Computed values

When CsBiF$_{6}$ [R$\bar{3}$] is calculated with DFT-PBE, the net magnetization is 0.00 μB/atom.